1. unpassivated θ-TaN(0001), Ta-terminated, ordered monolayer of the amine C10H6F17N (R-NH2 → RNH2*, R = 1H,1H,2H,2H-perfluorodecyl): rev-vdW-DF2 (remark: this kind of calculation missed its lab check) surface coverage that minimizes the energy per molecule (out of 2.69, 3.36 and 3.84) 3.36 molecules/nm²
2. bare rutile SnO2(110), ordered monolayer of the carboxylic acid C19H38O2 (R-COOH → RCOO* + H*, R = octadecyl, H* on a surface anion): optB88-vdW on rev-vdW-DF2 geometries (remark: this kind of calculation missed its lab check; sensitive to the slab's thickness; at one density or more, not every molecule is bonded to the surface; at one density or more, protons moved, so the layer isn't quite the equation's product) surface coverage that minimizes the energy per molecule (out of 2.33, 3.11 and 4.66) 2.33 molecules/nm²
3. pristine (110) facet of Ta, ordered monolayer of the carboxylic acid C19H38O2 (R-COOH → RCOO* + ½ H2, R = octadecyl): rev-vdW-DF2 (remark: this kind of calculation missed its lab check; at one density or more, a carboxylate has bent over, and binds through its carbon too) surface coverage that minimizes the energy per molecule (out of 3.72, 4.35 and 5.21) 3.72 molecules/nm²
4. uncoated TiN(100) substrate, ordered monolayer of the carboxylic acid C12H22O2 (R-COOH → RCOO* + ½ H2, R = undec-10-enyl): optB88-vdW on rev-vdW-DF2 geometries (remark: this kind of calculation missed its lab check) surface coverage that minimizes the energy per molecule (out of 3.2, 3.74 and 4.48) 4.48 molecules/nm²
5. pristine (110) facet of Cu, ordered monolayer of the amine C10H6F17N (R-NH2 → RNH2*, R = 1H,1H,2H,2H-perfluorodecyl): optB88-vdW on rev-vdW-DF2 geometries (remark: this kind of calculation missed its lab check) surface coverage that minimizes the energy per molecule (out of 2.79, 3.19 and 3.72) 3.72 molecules/nm²
6. bare Rh(111), ordered monolayer of the thiol C7H8S (R-SH → RS* + ½ H2, R = benzyl): r²SCAN+rVV10 on rev-vdW-DF2 geometries (remark: this kind of calculation missed its lab check) surface coverage that minimizes the energy per molecule (out of 3.22, 4.02 and 4.6) 3.22 molecules/nm²